| Compound | Symmetry | Case | Theory | Remark | Result |
|---|---|---|---|---|---|
| GeSi2O6 | C222 | - | optB88-vdW | doubtful | hole conductivity effective mass (directional harmonic mean) 3.089 m_0 |
| Zn3CdO4 | P-43m | - | DFT-PBEsol | doubtful: the gap is so narrow that the bands may be inverted | hole conductivity effective mass (directional harmonic mean) 0.176 m_0 |
| Pb2ZrTiO6 | P4/mmm | - | mBJ | - | hole conductivity effective mass (directional harmonic mean) 0.541 m_0 |
| GeSi2 | P3m1 | under uniaxial strain of -1% in the [0001] direction | GFN1-xTB (tight binding) | - | hole conductivity effective mass (directional harmonic mean) 0.270 m_0; strain energy Es 0.929 meV per atom; axial stress under uniaxial loading (tensile positive) -1.313 GPa |
| A-type La2O3 | - | - | TPSS | doubtful | hole conductivity effective mass (directional harmonic mean) 2.010 m_0 |
| MoWS2Se2 | P3m1 | under uniaxial strain of +2% in the [11-20] direction | GFN1-xTB (tight binding) | - | hole conductivity effective mass (directional harmonic mean) 0.635 m_0; strain energy Es 3.405 meV per atom; axial stress under uniaxial loading (tensile positive) 2.937 GPa |
| Al2NP | P-6m2 | - | DFT (LDA) | doubtful | hole conductivity effective mass (directional harmonic mean) 1.152 m_0 |
| α-GaLiO2 | R-3m | - | DFT-PBEsol | doubtful | hole conductivity effective mass (directional harmonic mean) 1.504 m_0 |